compound & symmetry & case & theory & remark & empty surface states below conduction bottom [eV] & tensile surface stress averaged over directions [N/m] \\
\hline
Ag$_2$Pd(NO$_2$)$_4$ & P2$_1$/c & (010) slab, outermost layer Ag, subsurface O (out of NO$_2$), O, NO (out of NO$_2$), N, O and Pd & DFT (r2SCAN) & - & 0.35 & -0.3 \\
chalcopyrite ZnGeP2 & I-42d & (110) surface, ending in ZnGeP2 over ZnGeP2 & DFT (r2SCAN) & - & 0.67 & 0.7 \\
Sr$_6$Si$_2$O & P2$_1$/c & (10$\bar{1}$) slab, outermost layer Sr, subsurface Sr and Sr & DFT (r2SCAN) & - & 0.12 & 1.2 \\
Na$_5$MnO$_4$ & Pmn2$_1$ & (110) slab, outermost layer Na, subsurface Na and O & r2SCAN+U & - & 1.15 & 0.2 \\
LiSrP$_3$O$_9$ & P$\bar{1}$ & (011) slab, outermost layer Li, subsurface half a plane of O, SrO and O & DFT (r2SCAN) & - & 0.55 & -0.5 \\
Ba$_2$ZnF$_6$ & Cmce & (001) slab, outermost layer half a plane of F, subsurface F & DFT (r2SCAN) & - & 0.20 & 0.5 \\
SrCrP$_2$O$_7$ & P2$_1$/c & (011) slab, outermost layer Sr, subsurface half a plane of O, Cr and O & r2SCAN+U & - & 0.28 & 0.2 \\
K$_2$NaMoF$_6$ & Fm$\bar{3}$m & (210) slab, outermost layer half a plane of K$_2$F$_2$, subsurface NaMoF$_4$ & r2SCAN+U & - & 1.82 & 0.3 \\
Ba$_4$ZrN$_4$ & P$\bar{1}$ & (011) slab, outermost layer Ba, subsurface Ba and N & DFT (r2SCAN) & The ionisation energy lies outside the usual range, so it may be wrong & 0.84 & 0.8 \\
Rb$_2$Co$_3$S$_4$ & Ibam & (112) slab, outermost layer half a plane of Co, subsurface RbS & DFT (r2SCAN) & - & 0.16 & 0.2 \\
C$_9$H$_4$FeN$_2$O$_4$ & P2$_1$/c & (001) slab, outermost layer H (out of CH$_2$), subsurface N (out of CN), C (out of CH), H (out of CH), C (out of CN), N, CH (out of CH$_2$) and C & r2SCAN+rVV10 & - & 0.29 & -0.1 \\
beta-NiB$_4$O$_7$ & - & (010) slab, outermost layer O, subsurface 2 B (out of B$_2$O$_4$), Ni, 4 O (out of B$_2$O$_4$) and 2 O & r2SCAN+U & - & 1.93 & 1.3 \\
Ho2Zn(SO4)2(TeO3)2 & P-1 & (001) surface, ending in Ho over O & DFT (r2SCAN) & 4f levels left out & 0.20 & 0.8 \\
monoclinic BiAlB$_2$O$_6$ & C2 & (001) face, terminated by a half-occupied layer of Bi, with O beneath & DFT (r2SCAN) & - & 1.07 & 0.2 \\
CoPt$_3$O$_6$ & Cmmm & (021) slab, outermost layer 2 O, subsurface O & r2SCAN+U & - & 0.52 & 2.3 \\
C14H16Ag2F6N6O8S2 & C2/m & (20-1) surface, ending in F over C, 2 F, 2 O, S, 2 H, OH, O, H, 2 H, CH2 and 3 C & r2SCAN+rVV10 & - & 0.10 & -0.1 \\
Al$_2$BiSb & I$\bar{4}$2d & (110) slab, outermost layer Al$_2$BiSb, subsurface Al$_2$BiSb & r2SCAN+rVV10 & - & 0.35 & 0.6 \\
PN$_2$H & P2$_1$2$_1$2$_1$ & (100) slab, outermost layer H (out of NH), subsurface N, N (out of NH) and P & DFT (r2SCAN) & - & 2.56 & -0.2 \\
Pb2UTeO8 & P21/c & (100) surface, ending in half a plane of Pb over 2 O & DFT (r2SCAN) & - & 0.15 & 0.7 \\
Pb$_2$As$_3$O$_6$Br & P2$_1$/m & (102) slab, outermost layer Pb, subsurface O & DFT (r2SCAN) & - & 1.49 & 0.2 \\
Al$_2$AsP & I$\bar{4}$2d & (110) slab, outermost layer Al$_2$AsP, subsurface Al$_2$AsP & DFT (r2SCAN) & - & 0.38 & 0.6 \\
SrMn(SO$_4$)$_2$ & R$\bar{3}$ & (10$\bar{1}$4) slab, outermost layer O, subsurface O and O & r2SCAN+U & - & 0.19 & 1.0 \\
KNaGdNbO5 & P4/nmm & (100) surface, ending in 2 O over KNaGdNbO & DFT (r2SCAN) & - & 0.53 & -0.2 \\
sulvanite Cu$_3$VS$_4$ & - & (100) slab, outermost layer half a plane of Cu, subsurface 2 S & DFT (r2SCAN) & - & 0.25 & 0.0 \\
o-Zr$_3$N$_4$ & - & (001) slab, outermost layer N, subsurface N, Zr and Zr & DFT (r2SCAN) & - & 0.39 & -0.9 \\
CaB4O7 & Pmn21 & (100) surface, ending in half a plane of CaO over B & DFT (r2SCAN) & - & 2.29 & -1.5 \\
InSb$_2$S$_4$Cl & C2/m & (20$\bar{1}$) slab, outermost layer half a plane of S, subsurface Sb$_2$Cl & r2SCAN+rVV10 & - & 0.50 & 0.4 \\
SrMg$_2$Bi$_2$ & P$\bar{3}$m1 & (10$\bar{1}$0) slab, outermost layer half a plane of Sr, subsurface MgBi & r2SCAN+rVV10 & - & 0.19 & -0.3 \\
Co$_2$GeO$_4$ & R$\bar{3}$m & (11$\bar{2}$0) slab, outermost layer half a plane of CoO$_2$, subsurface CoGeO$_2$ & r2SCAN+U & - & 0.11 & -0.8 \\
Ba3LaIrO6 & R-3c & (10-11) surface, ending in half a plane of Ir over O & DFT (r2SCAN) & - & 1.78 & -0.7 \\
La$_2$AgBiS$_5$ & Pnma & (101) slab, outermost layer 2 S, subsurface S & DFT (r2SCAN) & - & 0.18 & 0.2 \\
tetragonal scheelite BiVO4 & I41/a & (001) surface, ending in 2 O over BiV & DFT (r2SCAN) & - & 0.13 & 0.7 \\